When GaAs (space group P6_3/mmc) is calculated with PBEsol, the density is 6.368 g/cm³, the mean distance to the nearest neighbour is 2.664 Å, the lattice constant a is 3.694 Å, the lattice constant c is 6.384 Å and the shortest distance from Ga to another atom is 2.664 Å. As measured, GaAs (zincblende, F-43m) has a density of 5.3 g/cm³ (300 K).

When K3Tl2InO6 (space group C2/m) is calculated with r2SCAN, the density is 6.666 g/cm³, the mean distance to the nearest neighbour is 2.359 Å, the lattice constant a is 5.893 Å, the lattice constant b is 10.21 Å, the lattice constant c is 6.412 Å and the β of the conventional cell is 107.8 °.

We ran HSE06 on AlSnGe2C3N (space group Pm) and found that its density is 5.627 g/cm³, its mean distance to the nearest neighbour is 1.975 Å, its lattice constant a is 5.361 Å, its lattice constant b is 3.277 Å, its lattice constant c is 5.728 Å and its β of the conventional cell is 90.08 °.

We ran r2SCAN on W2CrV3 (space group Amm2) and found that its density is 11.54 g/cm³, its mean distance to the nearest neighbour is 2.587 Å, its lattice constant a is 4.260 Å, its lattice constant b is 4.278 Å, its lattice constant c is 9.041 Å and its mean distance from V to its 8 nearest neighbours is 2.608 Å.

When InLaSe2 (space group Pmn2_1) is calculated with PBEsol, the density is 6.614 g/cm³, the mean distance to the nearest neighbour is 2.839 Å, the lattice constant a is 4.407 Å, the lattice constant b is 7.846 Å, the lattice constant c is 5.978 Å and the mean distance from the In site to its first shell of neighbours is 2.645 Å.

When Hf2SSeTe2 (space group Imm2) is calculated with PBEsol, the density is 7.317 g/cm³, the mean distance to the nearest neighbour is 2.637 Å, the lattice constant a is 3.654 Å, the lattice constant b is 12.05 Å, the lattice constant c is 7.457 Å and the mean distance from the Hf site to its 4 nearest neighbours is 2.640 Å.

We ran r2SCAN on CuAgMo3Ti3 (space group R3) and found that its density is 8.073 g/cm³, its mean distance to the nearest neighbour is 2.527 Å, its lattice constant a is 7.012 Å, its lattice constant c is 8.736 Å and its mean distance from the Ag site to its 12 nearest neighbours is 2.801 Å.

When PdMo8 (space group I4/mmm) is calculated with PBEsol, the density is 10.51 g/cm³, the mean distance to the nearest neighbour is 2.668 Å, the lattice constant a is 9.361 Å, the lattice constant c is 3.151 Å and the mean distance from the Mo site to its first shell of neighbours is 2.818 Å.

We ran r2SCAN on AuYO2 (space group R-3m) and found that its density is 7.999 g/cm³, its mean distance to the nearest neighbour is 2.085 Å, its lattice constant a is 3.556 Å, its lattice constant c is 18.08 Å and its mean distance from the Au site to its 2 nearest neighbours is 2.020 Å.

When Ta2Hf2CN2 (space group Imm2) is calculated with r2SCAN, the density is 14.17 g/cm³, the mean distance to the nearest neighbour is 2.184 Å, the lattice constant a is 4.423 Å, the lattice constant b is 4.531 Å, the lattice constant c is 8.878 Å and the mean distance from the Ta site to its first shell of neighbours is 2.216 Å.

When Zn3CdCa2Se6 (space group P3m1) is calculated with r2SCAN, the density is 4.338 g/cm³, the mean distance to the nearest neighbour is 2.553 Å, the lattice constant a is 4.215 Å, the lattice constant c is 21.46 Å and the mean distance from the Ca site to its 4 nearest neighbours is 2.768 Å.

We ran r2SCAN on W5Mo3 (space group I-4m2) and found that its density is 15.84 g/cm³, its mean distance to the nearest neighbour is 2.738 Å, its lattice constant a is 4.475 Å, its lattice constant c is 12.63 Å and its mean distance from the Mo site to its 8 nearest neighbours is 2.738 Å.